{"compound": "Sc₂Ti₄O₉(112̄2) surface", "space_group": "P3̄c1, #165", "method": "r2SCAN", "surface energy [J/m²]": 1.37}
{"compound": "Lu₃Pd₂Ga₉(0 1 1) surface", "space_group": "Immm, #71", "method": "PBEsol", "surface energy [J/m²]": 1.18}
{"compound": "InAl₃As₄(3 1 0) surface", "space_group": "P4̄3m, #215", "method": "r2SCAN", "surface energy [J/m²]": 0.98}
{"compound": "SrNbO3", "space_group": "Pnma", "system": "(001) surface", "method": "r2SCAN+rVV10", "surface energy [J/m²]": 1.65}
{"compound": "SnGe2As3", "space_group": "C2/m", "method": "optB86b-vdW", "net moment [μB per atom]": 0.00}
{"compound": "La3Si2", "space_group": "P4/mbm", "method": "r2SCAN", "elongation of the equilibrium shape": 1.07, "flatness of the equilibrium shape": 1, "share of the equilibrium shape on its main form of face [%]": 45, "mean surface energy of the equilibrium shape [J/m²]": 0.94, "formation energy of a 5 nm particle [eV per atom]": -0.499, "sphericity of the equilibrium shape": 0.97}
{"compound": "LaPt4B", "space_group": "P6/mmm", "system": "(10-13) surface", "method": "r2SCAN", "surface energy [J/m²]": 1.60}
{"compound": "kesterite Ag₂ZnSiSe₄", "method": "HSE06+D3", "computed least direct gap [eV]": 2.11, "computed band gap with spin-orbit coupling [eV]": 2.05, "density [g/cm³]": 5.59, "energy above competing phases [meV/atom]": 4}
{"compound": "Fe₆Si₂B", "space_group": "P6̄2m, #189", "method": "r2SCAN", "largest atomic moment [μB]": 2.45, "magnetisation [T]": 1.61, "size of the spin polarisation at Fermi level [%]": 47, "lead of parallel spins over the best other order [meV per magnetic atom]": 61}
{"compound": "SrMg₁₁Zn₁₂Se₂₄", "space_group": "Pm, #6", "method": "HSEsol", "volume [Å³ per atom]": 24.5}
{"compound": "UPtZn", "space_group": "Pnma, #62", "system": "neutral zinc vacancy (V_Zn), μ_Zn at the Zn-rich limit", "method": "r2SCAN", "defect formation energy [eV]": 1.49}
{"compound": "ε-VO(PO₄)", "space_group": "Cc, #9", "method": "DD-r2SCANH", "excess of the least direct gap over the band gap by DD-r2SCANH [eV]": 0.03}
{"compound": "Th2NiRu", "space_group": "P21/m", "method": "r2SCAN", "net moment [μB per atom]": 0.00}
{"compound": "K₆BaBr₈", "space_group": "Fm3̄m, #225", "method": "HSE06", "computed band gap [eV]": 5.76}
{"compound": "WSb₃C₈N₈H₂₀F₂₄", "space_group": "P1, #1", "method": "r2SCAN+rVV10", "computed band gap [eV]": 0.79}
{"compound": "Ba₃GaN₃(0001) surface", "space_group": "P6₃/m, #176", "method": "r2SCAN", "ionization potential [eV]": 2.83}
{"compound": "Rb2CeMnO4", "space_group": "P2/m", "method": "r2SCAN+U", "shear modulus [GPa]": 36, "Young's modulus [GPa]": 94}
{"compound": "Ba₂NbO₄", "space_group": "I4/mmm, #139", "method": "PBEsol", "bulk modulus [GPa]": 124}
{"compound": "Li2CuGa3", "space_group": "P3m1", "method": "r2SCAN", "energy of formation [eV per atom]": -0.22}
{"compound": "TbNi2Zn9", "space_group": "I41/amd", "method": "r2SCAN", "energy of formation [eV per atom]": -0.30}
{"compound": "Sr7ZnZr8(BO3)16", "space_group": "P1", "system": "no spin", "method": "r2SCAN0", "density [g/cm³]": 4.11}
{"compound": "Ba₂NpNbO₆", "space_group": "C2/m, #12", "method": "r2SCAN", "energy of formation [eV per atom]": -3.24}
{"compound": "YIr2Si2", "space_group": "I4/mmm", "system": "(104) surface", "method": "r2SCAN", "surface energy [J/m²]": 1.91}
{"compound": "CsGeTaS5", "space_group": "P-1", "method": "r2SCAN", "net moment [μB per atom]": 0.00}
{"compound": "GaSbO₂", "space_group": "P6₃/mmc, #194", "method": "r2SCAN", "net moment [μB per atom]": 0.00}
{"compound": "AgMg2AlSe4", "space_group": "I-42m", "method": "HSE06", "computed band gap [eV]": 2.86}
{"compound": "BiTe", "space_group": "P-3m1", "method": "rev-vdW-DF2", "computed band gap [eV]": 0.00}
{"compound": "Ag₃BiTe₃", "space_group": "R3̄, #148", "method": "a search for surface states (r2SCAN+rVV10)", "remark": "may differ on a face or cut of like energy; a narrow gap among heavy atoms, without spin-orbit coupling", "computed reach of empty surface states into the gap [eV]": 0.05, "computed reach of filled surface states into the gap [eV]": 0.00, "computed part of the gap that surface states fill [eV]": 0.05}
{"compound": "LaMgPd", "space_group": "P6̄2m, #189", "method": "PBEsol", "energy of formation [eV per atom]": -0.62}
{"compound": "Nb₅Se₂S₂(2 0 1̄) surface", "space_group": "C2/m, #12", "method": "r2SCAN", "work function [eV]": 3.63}
{"compound": "Sn16PoS31", "space_group": "R3m", "method": "r2SCAN", "volume [Å³ per atom]": 24.1}
{"compound": "Gd₈Ga₇AlO₂₄", "space_group": "P1̄, #2", "method": "r2SCAN", "remark": "the magnetic order is undecided", "net moment [μB per atom]": 0.00}